hydroxylated (101) face of α-cristobalite SiO2 with 4.9 OH nm⁻² present as single silanols, band of the bend of OH bonded to Si (mixed with the Si-O stretch of OH bonded to Si; motion of the slab's own bonds; 2 modes per cell) at the reacting site after the step O-Hf(C5H5)(NMe2)2* → O-HfH(C5H5)(NMe2)* + MeN=CH2 (earlier: HfCp(NMe2)3 binds at O-H and loses NMe2 as HNMe2), 1.6 nm² cell by r2SCAN+rVV10 (remark: such values missed their lab check in r2SCAN+rVV10; the product may have lower forms) → lowest harmonic frequency in the band 986 cm^-1, harmonic wavenumber of the highest mode in the band 1000 cm^-1, harmonic IR band position for out-of-plane polarization 988 cm^-1, harmonic IR band position for light polarized parallel to the surface 996 cm^-1
clean Si(001)-(2×1) surface, band of the bend of SiH bonded to C and two Si (mixed with the skeletal bend at C bonded to four Si; antisymmetric Si-C stretch of C bonded to four Si; the lower in wavenumber of 2 such; 2 modes per cell) at the reacting site after the step SiH2Cl2(g) → SiHCl2* + H* (at the two atoms of one dimer (bare Si and bare C)), 2.4 nm² cell by r2SCAN+rVV10 (remark: the product may have lower forms; less sure, as it couples to atoms that were held) → lowest harmonic frequency in the band 601 cm^-1, harmonic wavenumber of the highest mode in the band 633 cm^-1
β-Si3N4(0001) functionalized with NH2 at 6.0/nm² and NH at 6.0/nm², band of the bend of CH bonded to two C and Hf (the 5th highest in wavenumber of 5 such; 5 modes per cell) at the reacting site after the step N-H* + Hf(MeCp)2Me(OMe) → N-Hf(MeCp)2(OMe)* + CH4, 1.5 nm² cell by r2SCAN+rVV10 (remark: such values missed their lab check in r2SCAN+rVV10; the product may have lower forms) → lowest harmonic frequency in the band 786 cm^-1, harmonic wavenumber of the highest mode in the band 831 cm^-1